Computed values

Task: estimate the hybrid DFT (HSE06) result for TiIrPdCu (space group F-43m) (remark: doubtful: it includes the strain energy of another functional's geometry).
Answer: formation energy from the elements -0.60 eV/atom

Q: What does DFT-PBEsol give for MgNb2S4 (space group Pnnm)?
A: The formation energy from the elements is -1.36 eV/atom.

Q: What does PET-OMat-S (machine-learned potential) give for LaCrSe₃ (space group Pnma)?
A: The formation energy from the elements is -1.30 eV/atom.

Q: What does DFT-PBEsol give for PdPt₃Te₃Se₅ (space group R3)?
A: The formation energy from the elements is -0.28 eV/atom.

Task: estimate the AM05 result for Sc₃CP (space group Cmcm) (remark: doubtful: it includes the strain energy of another functional's geometry).
Answer: formation energy from the elements -0.98 eV/atom

Task: estimate the PET-MAD-S 1.6 (machine-learned potential) result for La6Ag5Al (space group Cmmm).
Answer: formation energy from the elements -0.30 eV/atom

Q: What does r2SCAN+SOC give for WB2 (space group R-3m) (remark: doubtful: it includes the strain energy of another functional's geometry)?
A: The formation energy from the elements is -0.32 eV/atom.

Q: What does PET-OMAD-S (machine-learned potential) give for Ba₂Ag₃In₆ (space group P-62m)?
A: The formation energy from the elements is -0.30 eV/atom.

Task: estimate the DFT-PBEsol result for CsNa₂F₃ (space group Immm).
Answer: formation energy from the elements -2.67 eV/atom

Q: What does WC give for ordered LaP₀.₅As₀.₅ (space group P4/mmm) (remark: doubtful: it includes the strain energy of another functional's geometry)?
A: The formation energy from the elements is -1.57 eV/atom.

Q: What does rMS-RPBEl give for La2NTe (space group P4/nmm) (remark: doubtful: it includes the strain energy of another functional's geometry)?
A: The formation energy from the elements is -1.48 eV/atom.

Q: What does r2SCAN+SOC give for CaMgLa₂ (space group P4mm) (remark: doubtful: it includes the strain energy of another functional's geometry)?
A: The formation energy from the elements is -0.02 eV/atom.

Task: estimate the DFT-PBEsol result for Ni2Ge (space group P-62m).
Answer: formation energy from the elements -0.35 eV/atom
Experiment gives Ni2Ge (Pnma) a formation enthalpy of -111 kJ/mol.

Task: estimate the DFT (LDA) result for Ti₅Ru₄Zn (space group P4/mmm) (remark: doubtful: it includes the strain energy of another functional's geometry).
Answer: formation energy from the elements -0.66 eV/atom

Q: What does DFT-PBEsol give for V₃Al (space group P4/mmm)?
A: The formation energy from the elements is -0.15 eV/atom.

Task: estimate the r2SCAN+SOC result for NbV₂W₉ (space group Immm).
Answer: formation energy from the elements -0.06 eV/atom

Task: estimate the DFT (r2SCAN) result for BaSrIn₄O₈ (space group Pm).
Answer: formation energy from the elements -2.20 eV/atom

Task: estimate the DFT-PBEsol result for RbIrPoO₆ (space group P312).
Answer: formation energy from the elements -0.98 eV/atom

Q: What does N12 give for SrAu₂Al₂ (space group P4/nmm) (remark: doubtful: it includes the strain energy of another functional's geometry)?
A: The formation energy from the elements is -0.50 eV/atom.

Task: estimate the MACE-MPA-0 (machine-learned potential) result for CoAgCu (space group C2/m).
Answer: formation energy from the elements 0.22 eV/atom

Q: What does PET-OMat-S (machine-learned potential) give for Nb₅CrRuPd (space group Pmm2)?
A: The formation energy from the elements is -0.07 eV/atom.

Q: What does TM give for Zr₁₀Ga₃Bi₃ (space group P-62m) (remark: doubtful: it includes the strain energy of another functional's geometry)?
A: The formation energy from the elements is -0.56 eV/atom.

Q: What does DFT (r2SCAN) give for Na₈Mo₂N₄S₃O (space group P1)?
A: The formation energy from the elements is -0.98 eV/atom.

Q: What does r2SCAN+D4 give for BeZnS₂ (space group Cm)?
A: The formation energy from the elements is -1.15 eV/atom.